DFT results

With HSE03, we obtain for a (100) slab of CoNbGe2 (cobalt niobium germanide) (P4/nmm) (film thickness 12.9 Å) a calculated bandgap energy of 0.00 eV.

With hybrid DFT (HSE06), we obtain for a (110) film of gallium nitride (approx. thickness 8 Å, Sc instead of the outermost Ga) a calculated bandgap energy of 1.54 eV.

With DFT (r2SCAN), we obtain for the (110) surface of Co4ZnAl5 (P4/mmm) (4.0 Å film) a calculated bandgap energy of 0.00 eV.

With HSE03, we obtain for LaAuGaAl2 intermetallic (Imm2) a calculated bandgap energy of 0.00 eV.

Calculations on the (100) surface of Y5SnSe4 (I4/m) (13.7 Å film) with DFT (PBEsol) yield a calculated bandgap energy of 0.00 eV.

Calculations on RbNa2Au3Sb2 (rubidium sodium gold antimonide) (R-3m) with SOGGA11 yield a calculated bandgap energy of 0.34 eV.

Calculations on AuCu3-type YbTl3 with hybrid DFT (HSE06) (remark: 4f levels left out) yield a calculated bandgap energy of 0.00 eV.

Calculations on LuAu4 (I4/m) with HISS yield a calculated bandgap energy of 0.00 eV.

Calculations on Ag3InGa2Se6 (silver indium gallium selenide) (C2/m) with hybrid DFT (HSE06) yield a calculated bandgap energy of 0.00 eV.

Calculations on a (010) slab of VNbO4 (vanadium niobium oxide) (Pbcn) (film thickness 11.5 Å) with DFT (PBEsol) yield a calculated bandgap energy of 0.00 eV.

With optPBE-vdW, we obtain for a (010) slab of SrPdNiAl5 intermetallic (Imm2) (film thickness 10.8 Å) a calculated bandgap energy of 0.00 eV.

Calculations on a (001) slab of MnFe2 intermetallic (Fmmm) (film thickness 11.9 Å) with WC yield a calculated bandgap energy of 0.00 eV.